With GW (G0W0 from PBE), we obtain for ScGaN2 [R-3m, rhombohedral] a calculated bandgap energy of 2.6 eV. Calculations on ZrNb2B6 [R-3m] with PBE yield a calculated bandgap energy of 0.0 eV. With PBEsol, we obtain for β-AgI [P63mc] (at 4 GPa) a calculated bandgap energy of 1.2 eV. In experiments on AgI (wurtzite, P63mc) at ambient pressure, the band gap is 2.8 eV (300 K). Calculations on zinc-blende GaP [F-43m] with GLLB-SC yield a calculated bandgap energy of 2.5 eV. Experiment gives it a band gap of 2.25 eV (p-type).